DFT results

compound & symmetry & functional & spacing between the uppermost valence band and the next one of like spin [eV] \\
\hline
IrNpO6Sr & P-31c, trigonal & DFT-r2SCAN & 0.02 \\